First-principles data

Q: What does r2SCAN+rVV10 give for trimethylaluminium adsorbed on the Si(110) surface with each topmost Si bonded to a single H (coverage 0.80 per nm², intact)?
A: The shortest interfacial Al-H bond, adsorbate Al to substrate H is 2.15 Å.